r²SCAN gives Fe4TiZr2As4 in Pm, no. 6 a maximum ρλ over the transport axes of 98.9 ×10⁻¹⁶ Ω m².

r²SCAN gives MnLaOSe2 in C2/m, no. 12 a maximum ρλ over the transport axes of 51.7 ×10⁻¹⁶ Ω m² and a spin polarization of the current of 96 %.

r²SCAN+rVV10 gives Bi8Ni3Ca4 in P-4m2, no. 115 a maximum ρλ over the transport axes of 96.9 ×10⁻¹⁶ Ω m².

r²SCAN gives SnTi3 in I4/mmm, no. 139 a maximum ρλ over the transport axes of 37.6 ×10⁻¹⁶ Ω m².

r²SCAN gives PdTeS in C2/m, no. 12 a maximum ρλ over the transport axes of 91.2 ×10⁻¹⁶ Ω m².

r²SCAN gives ScYAsSe in R3m, no. 160 a maximum ρλ over the transport axes of 61.8 ×10⁻¹⁶ Ω m².

r²SCAN predicts that W3Mo5 in Amm2 has a maximum ρλ over the transport axes of 9.02 ×10⁻¹⁶ Ω m².

r²SCAN gives Sc2TaNbC4 in P2/m a maximum ρλ over the transport axes of 31.8 ×10⁻¹⁶ Ω m².

r²SCAN gives delta-Al3Pd2 a maximum ρλ over the transport axes of 19.9 ×10⁻¹⁶ Ω m².

r²SCAN gives Ir6Nb7 in R-3m, no. 166 a maximum ρλ over the transport axes of 18.3 ×10⁻¹⁶ Ω m².

r²SCAN gives Al9TaSc2 in P4/mmm, no. 123 a maximum ρλ over the transport axes of 14.0 ×10⁻¹⁶ Ω m².

r²SCAN gives AuRh5Y6 in Cmmm, no. 65 a maximum ρλ over the transport axes of 15.4 ×10⁻¹⁶ Ω m².

r²SCAN+rVV10 gives PtBa2As3 in Fmmm, no. 69 a maximum ρλ over the transport axes of 89.7 ×10⁻¹⁶ Ω m².

r²SCAN predicts that Rh5Mg3Si2 in P4/mbm, no. 127 has a maximum ρλ over the transport axes of 37.6 ×10⁻¹⁶ Ω m².

r²SCAN predicts that CuIrY2C in P4/mmm, no. 123 has a maximum ρλ over the transport axes of 21.6 ×10⁻¹⁶ Ω m².

r²SCAN predicts that CuAg8 in I4/mmm has a maximum ρλ over the transport axes of 9.51 ×10⁻¹⁶ Ω m².

r²SCAN gives Mg3La5 in P4/mmm, no. 123 a maximum ρλ over the transport axes of 58.0 ×10⁻¹⁶ Ω m² and a spin polarization of the current of 26 %.

r²SCAN gives BaCaSn3 in Cmcm a maximum ρλ over the transport axes of 95.5 ×10⁻¹⁶ Ω m².

r²SCAN gives Cu4RhNi4 in I4/mmm, no. 139 a maximum ρλ over the transport axes of 8.35 ×10⁻¹⁶ Ω m² and a spin polarization of the current of 50 %.

r²SCAN gives Au4MgCa2Si3 in P-4m2, no. 115 a maximum ρλ over the transport axes of 14.4 ×10⁻¹⁶ Ω m².

r²SCAN gives CaRhSn3 in I4mm a maximum ρλ over the transport axes of 24.7 ×10⁻¹⁶ Ω m².

r²SCAN predicts that CuSeS in Pmn21, no. 31 has a maximum ρλ over the transport axes of 17.4 ×10⁻¹⁶ Ω m².

r²SCAN gives CoMo3Zr2 in R-3m, no. 166 a maximum ρλ over the transport axes of 27.4 ×10⁻¹⁶ Ω m².

r²SCAN gives La2Li2Ge3 in Cmcm, no. 63 a maximum ρλ over the transport axes of 173 ×10⁻¹⁶ Ω m².